Calculated properties

hydrogen-passivated (2×1) reconstruction of the germanium (001) surface, outside the reaction site, reaction SiCl3* + H* → SiCl2* + HCl(g) (elimination from an adsorbed fragment; the group's Cl leaves with the other site's H, and its Si atom bonds to that site) at the two atoms of one dimer (Ge-SiCl3 and Ge-H), A = 2.56 nm² per surface cell by r2SCAN+rVV10 → TS distance between the Cl and H atoms that become bonded 1.35 angstrom, TS distance between the Si and Ge atoms that become bonded 3.27 angstrom, TS bond length of the Si–Cl bond that is cleaved 3.35 angstrom, TS bond length of the Ge–H bond that is cleaved 2.17 angstrom, lower-bound estimate of the transition structure's imaginary frequency 69 cm^-1
(101) surface of α-cristobalite SiO2 with a single-silanol density of 4.9 nm⁻², etch step (*O)3Si(CH3) + Cl(g) → (*O)3Si(CH2•) + HCl(g) (Cl• taking H), simulation cell of 1.63 nm² by r2SCAN+rVV10 → Cl-H distance at the transition state (a bond that the reaction forms) 1.45 Å, scissile C–H bond length in the transition structure 1.45 angstrom, TS imag. freq. (lower limit) 488 cm^-1